First-principles data

formula, symmetry, case, theory, result
tetragonal Cd5S4Se, I4/mmm, -, rSCAN, atomic volume 21 Å3/atom
orthorhombic SnSi3C4, Amm2, -, PET-OMat-S (machine-learned potential), atomic volume 12 Å3/atom
tetragonal Ba3Ti2SnO9, P4/mmm, pressure: 8 GPa, rigid-ion Morse (force field), atomic volume 13 Å3/atom
V2S3Se, -, two-dimensional crystal, WC, calculated E_gap 0.0 eV
tetragonal Ru2PtAgAl, I4mm, -, MS2, calculated E_gap 0.0 eV
rhombohedral PbCdS2, R3m, pressure: 2 GPa, PW91, directional harmonic mean hole mass ⟨1/m_h*⟩⁻¹ 0.880 m_e
rhombohedral MnCoNi6, R-3m, -, DFT-PBEsol, net magnetization 1.0 μB/atom
rhombohedral Mg4Zn3O7, R-3m, -, SevenNet-l3i5 (machine-learned potential), G_H 78.41 GPa; modulus of elasticity (Hill average) 201.3 GPa; c11 273.0 GPa; c12 99.07 GPa; c13 90.90 GPa; c33 286.7 GPa